Calculated properties

Crystal & Space group & System & Theory & Remark & Result & measured \\
\hline
Pb$_2$SnSTe$_2$ & P3m1, #156 & pressure: 1.5 GPa & hybrid DFT (HSE06) & - & calculated band gap E$_g$ 0.6 eV & - \\
Ag$_2$CdGeSeSTe$_2$ & Cm, #8 & - & DFT (r2SCAN) & - & lowest Γ-point phonon frequency excluding acoustic modes (imaginary reported as negative) 23.04 cm⁻¹ & - \\
ordered W$_{1.5}$Mo$_{0.5}$Ru & Cmmm, #65 & - & DFT-PBEsol & - & heat of formation 0.2 eV per atom & - \\
SrB$_2$Te$_4$ & Cccm, #66 & - & DFT (LDA) & doubtful: it includes the strain energy of another functional's geometry & heat of formation -0.2 eV per atom & - \\
CaY3Pt4Mg2 & C2 & - & hybrid DFT (HSE06) & - & calculated band gap E$_g$ 0.0 eV & - \\
Rb$_2$OsO$_2$F$_4$ & C2/m, #12 & [010], [100] shear strain component = +0.75% & DFT-PBEsol & doubtful & direction-averaged optical dielectric constant 2.675; mean long-wavelength refractive index 1.635 & - \\
Sc2PdAg & Fm-3m & - & DFT (LDA) & - & heat of formation -0.6 eV per atom & - \\
Ti$_2$WAl$_3$ & Cmmm, #65 & - & DFT (r2SCAN) & - & DOS within ~0.2 eV of E$_F$ 0.640 states/eV per atom & - \\
LiAgPbSnS$_2$Se$_2$ & P1, #1 & - & WC & doubtful: it includes the strain energy of another functional's geometry & heat of formation -0.5 eV per atom & - \\
Ta$_2$ZrSi$_2$C$_5$ & P3m1, #156 & in the unit cell of Ta$_2$TiSi$_2$C$_5$ & DFT (r2SCAN) & - & calculated band gap E$_g$ 0.0 eV & - \\
L12 FePt3 & Pm-3m & +1.6% biaxial strain in the (001) plane, other dimensions held & MEAM (force field) & not the ground state; without LO-TO splitting & top zone-centre optical mode 197 cm⁻¹ & - \\
BeHgZn2S4 & I-42m & - & DFT (LDA) & - & calculated band gap E$_g$ 1.8 eV & - \\
AuZn5 & P-62m & at 5 GPa & DFT (LDA) & - & volume 13 Å³/atom & - \\
LiCa$_2$PSe & P4/mmm, #123 & -1.5% isotropic strain within the (001) plane & DD-r2SCANH & - & calculated band gap E$_g$ 2.6 eV & - \\
B$_2$NP & P-4m2, #115 & - & GFN1-xTB (tight binding) & - & volume 9 Å³/atom & - \\
Hf$_4$N$_4$At$_3$Br & Fmm2, #42 & - & HSE06+D3(BJ) & - & calculated minimum vertical band gap 2.132 eV & - \\
AlPbP & P3m1, #156 & - & SCAN+rVV10 & - & DOS within ~0.2 eV of E$_F$ 0.422 states/eV per atom & - \\
NbAu & Pmma & - & DFT-PBEsol & - & volume 17 Å³/atom & - \\
Rb$_3$BAs$_2$ & C2/c, #15 & [001], [010] shear strain component = +3.6% & DFT-PBEsol & - & lowest Γ-point phonon frequency excluding acoustic modes (imaginary reported as negative) 42.66 cm⁻¹; direction-averaged optical dielectric constant 4.782; mean long-wavelength refractive index 2.187 & - \\
ordered Hf$_{0.75}$Zr$_{0.25}$O$_2$ & P-43m, #215 & - & DFT-PBEsol & - & calculated band gap E$_g$ 4.3 eV & - \\
MnNi$_2$O$_6$ & P-31m, #162 & - & rVV10 & - & second-order elastic constant C$_{33}$ 48.19 GPa; second-order elastic constant C$_{44}$ 9.75 GPa; highest Γ-point phonon frequency of the simulation cell 584.2 cm⁻¹; maximum local spin moment 2.464 μB; VRH Poisson's ratio 0.260 & - \\
AlCu & P6/mmm & +1.2% uniaxial strain along [1-100] & DFT (r2SCAN) & - & DOS within ~0.2 eV of E$_F$ 0.287 states/eV per atom; strain energy 0.759 meV atom⁻¹; tension-positive uniaxial stress 1.534 GPa & - \\
Ac$_2$AsH$_2$Br & P-3m1, #164 & - & DFT-PBEsol & - & volume 22 Å³/atom & - \\
β-beryllium oxide & - & +1.5% isotropic strain within the (110) plane & DFT-PBEsol & - & low-frequency dielectric constant 7 & unstrained BeO (wurtzite, P63mc): static permittivity = 6.5 (293 K, at 1 MHz) \\
Cd$_3$SnS$_3$Te & R3m, #160 & - & DFT-PBEsol & - & heat of formation -0.5 eV per atom & - \\
CuTe$_2$S & Cm, #8 & - & r2SCAN+SOC & - & heat of formation 0.0 eV per atom & - \\
YZr$_2$Al & P4/mmm, #123 & - & SevenNet-l3i5 (machine-learned potential) & - & modulus of rigidity (Hill average) 24.90 GPa; isotropic Young's modulus in the Voigt–Reuss–Hill (VRH) scheme 66.98 GPa; second-order elastic constant C$_{11}$ 102.3 GPa; second-order elastic constant C$_{12}$ 73.06 GPa; second-order elastic constant C$_{13}$ 53.30 GPa; second-order elastic constant C$_{33}$ 91.18 GPa & - \\
ordered Na$_{0.5}$Li$_{0.5}$RbS & C2, #5 & - & B1WC & - & calculated band gap E$_g$ 2.9 eV & - \\
In3AlAs2SbP & Cm & - & HISS+SOC & - & volume 27 Å³/atom & - \\
BaGaAlSe$_4$ & P4/nbm, #125 & -0.75% isotropic strain within the (001) plane & hybrid DFT (HSE06) & - & cell parameter a 8.059 Å; unit cell dimension c 6.256 Å; mass density 4.495 g/cc; mean nearest-neighbor separation 2.545 Å; d$_{min}$(Al–first shell) 2.399 Å; longest Al–X distance (X = first-shell neighbor) 2.399 Å & - \\
Mg$_2$In & P-62m, #189 & - & DFT-PBEsol & - & bulk modulus B$_0$ 43 GPa & - \\
ordered Sr$_{0.2}$Ca$_{0.8}$O & C2/m, #12 & +1.6% isotropic strain within the (001) plane & DFT-PBEsol & without LO-TO splitting & top zone-centre optical mode 463 cm⁻¹ & - \\